Calculated properties

At the r²SCAN level, BaZn2Ni in R-3m shows a phonon-limited in-plane resistivity ρab at 300 K of 25.72 uOhm cm, a phonon-limited electrical resistivity ρc at 300 K of 128.4 uOhm cm, a λe-ph of 0.688 and an electron mean free path at 300 K of 4.521 nm.